{"compound": "amorphous Zn73Hf20Ga7 oxide", "method": "r²SCAN+rVV10", "remark": "a learned potential made the glass", "constant-volume specific heat (harmonic approximation, 500 K) [J g⁻¹ K⁻¹]": 0.469, "constant-volume specific heat (harmonic approximation, 600 K) [J g⁻¹ K⁻¹]": 0.482}
{"compound": "a-Si0.6B0.4O0.72N0.72", "method": "r²SCAN+rVV10", "remark": "a learned potential made the glass", "constant-volume specific heat (harmonic approximation, 500 K) [J g⁻¹ K⁻¹]": 1.05, "constant-volume specific heat (harmonic approximation, 600 K) [J g⁻¹ K⁻¹]": 1.14}
{"compound": "a-In2O3-Ga2O3-ZnO (molar ratio 31.5:26:42.5)", "method": "r²SCAN+rVV10", "remark": "a learned potential made the glass", "constant-volume specific heat (harmonic approximation, 500 K) [J g⁻¹ K⁻¹]": 0.491, "constant-volume specific heat (harmonic approximation, 600 K) [J g⁻¹ K⁻¹]": 0.506}
{"compound": "a-C50Si50 (density 2.86 g/cm³)", "method": "r²SCAN+rVV10", "remark": "a learned potential made the glass", "constant-volume specific heat (harmonic approximation, 500 K) [J g⁻¹ K⁻¹]": 1.00, "constant-volume specific heat (harmonic approximation, 600 K) [J g⁻¹ K⁻¹]": 1.07}
{"compound": "amorphous In68Ge19Zn13 oxide", "method": "r²SCAN+rVV10", "remark": "a learned potential made the glass", "constant-volume specific heat (harmonic approximation, 100 K) [J g⁻¹ K⁻¹]": 0.179, "constant-volume specific heat (harmonic approximation, 150 K) [J g⁻¹ K⁻¹]": 0.257, "constant-volume specific heat (harmonic approximation, 200 K) [J g⁻¹ K⁻¹]": 0.316, "constant-volume specific heat (harmonic approximation, 250 K) [J g⁻¹ K⁻¹]": 0.360, "constant-volume specific heat (harmonic approximation, 300 K) [J g⁻¹ K⁻¹]": 0.392, "constant-volume specific heat (harmonic approximation, 400 K) [J g⁻¹ K⁻¹]": 0.433}
{"compound": "a-Si0.65Ca0.19B0.16O0.9N0.55", "method": "r²SCAN+rVV10", "remark": "a learned potential made the glass", "constant-volume specific heat (harmonic approximation, 100 K) [J g⁻¹ K⁻¹]": 0.249, "constant-volume specific heat (harmonic approximation, 150 K) [J g⁻¹ K⁻¹]": 0.401, "constant-volume specific heat (harmonic approximation, 200 K) [J g⁻¹ K⁻¹]": 0.531, "constant-volume specific heat (harmonic approximation, 250 K) [J g⁻¹ K⁻¹]": 0.640, "constant-volume specific heat (harmonic approximation, 300 K) [J g⁻¹ K⁻¹]": 0.732, "constant-volume specific heat (harmonic approximation, 400 K) [J g⁻¹ K⁻¹]": 0.871}
{"compound": "Fe40Ni39Hf11B10 amorphous alloy (at.%)", "method": "r²SCAN", "remark": "a learned potential made the glass", "constant-volume specific heat (harmonic approximation, 500 K) [J g⁻¹ K⁻¹]": 0.363, "constant-volume specific heat (harmonic approximation, 600 K) [J g⁻¹ K⁻¹]": 0.368}
{"compound": "a-Si0.73Ba0.21Y0.06O0.54N0.81", "method": "r²SCAN+rVV10", "remark": "a learned potential made the glass", "constant-volume specific heat (harmonic approximation, 100 K) [J g⁻¹ K⁻¹]": 0.184, "constant-volume specific heat (harmonic approximation, 150 K) [J g⁻¹ K⁻¹]": 0.281, "constant-volume specific heat (harmonic approximation, 200 K) [J g⁻¹ K⁻¹]": 0.365, "constant-volume specific heat (harmonic approximation, 250 K) [J g⁻¹ K⁻¹]": 0.435, "constant-volume specific heat (harmonic approximation, 300 K) [J g⁻¹ K⁻¹]": 0.494, "constant-volume specific heat (harmonic approximation, 400 K) [J g⁻¹ K⁻¹]": 0.580}